Computed values

- ordered Mg₀.₅Zn₀.₅S (space group #26), magnesium-site lithium: r2SCAN with HSE06 band edges (0/1−) thermodynamic transition level above the valence band edge 0.80 eV, (0/1−) thermodynamic transition level below the conduction band edge 3.08 eV
- Sc2O3 (space group Ia-3), Co migration by the interstitial mechanism, bixbyite, charge +1, unpaired electrons: 2: r2SCAN meta-GGA Em (3D) 1.47 eV